First-principles data

With r2SCAN+rVV10, we obtain for Ag₃K₂CsP₂ (R3̄m, #166) a zz component of the Cs electric-field-gradient tensor in its principal axis system of -4.33 ×10²¹ V/m², an EFG asymmetry parameter η at the Cs site of 0.00, an unsigned quadrupole coupling constant (QCC) of Cs of 0.359 MHz, a Cs NQR frequency ν_NQR (highest line) of 0.077 MHz, a zz component of the K electric-field-gradient tensor in its principal axis system of 0.36 ×10²¹ V/m² and an EFG asymmetry parameter η at the K site of 0.00.

Calculations on NH4CsCl2 (I41/amd) with r2SCAN yield a zz component of the Cs electric-field-gradient tensor in its principal axis system of 5.72 ×10²¹ V/m², an EFG asymmetry parameter η at the Cs site of 0.00, an unsigned quadrupole coupling constant (QCC) of Cs of 0.475 MHz, a Cs NQR frequency ν_NQR (highest line) of 0.102 MHz, a zz component of the N electric-field-gradient tensor in its principal axis system of -0.36 ×10²¹ V/m² and an EFG asymmetry parameter η at the N site of 0.00.